{"compound": "ReTaSe4", "space_group": "P-6m2", "method": "PBE+D3(BJ)", "mean atomic volume [A^3/atom]": 20.3}
{"compound": "MoSeS", "space_group": "P-3m1", "system": "+1.2% (0001) biaxial strain", "method": "PBE+D3(BJ)", "mean atomic volume [A^3/atom]": 18.8}
{"compound": "PtFe2MnB2", "space_group": "Cmm2", "method": "SevenNet-l3i5 (machine-learned potential)", "remark": "without LO-TO splitting", "highest optical phonon frequency at Γ [cm^-1]": 597}
{"compound": "GaP", "space_group": "R-3m", "method": "GFN1-xTB (tight binding)", "energy relative to zinc blende [meV per atom]": 150.8}
{"compound": "Mg4AlSb", "space_group": "R-3m", "system": "on the lattice of Mg4InSb", "method": "PBEsol", "average nearest-neighbour interatomic distance [Å]": 2.830, "avg. NN distance at the Al site (8 neighbors) [Å]": 2.838}
{"compound": "rutile TiO2", "space_group": "P42/mnm", "method": "PBEsol", "remark": "without LO-TO splitting", "highest optical phonon frequency at Γ [cm^-1]": 794, "experimental value": "highest zone-centre phonon = 826 cm⁻¹ (rutile, Raman-active B2g mode)"}
{"compound": "B5P3Sb2", "space_group": "R3m", "system": "same cell size and shape as B5P3As2", "method": "PBEsol", "electronic density of states near the Fermi level (within about 0.2 eV) [states/eV per atom]": 0.050}
{"compound": "In3AlGa2N6", "space_group": "P31m", "system": "+3% uniaxial strain along [0001], other dimensions held", "method": "GFN1-xTB (tight binding)", "strain energy per atom [meV per atom]": 6.471, "uniaxial stress (tension positive) [GPa]": 4.534}